Mg₄Zn₃Cd₃Se₈Te₂ in Cm was studied in DFT (r2SCAN) (remark: doubtful: it includes the strain energy of another functional's geometry), where its mixing energy relative to Mg₂Zn₃Se₄Te and Mg₂Cd₃Se₄Te in the R3m structure equals 1.200 meV per atom.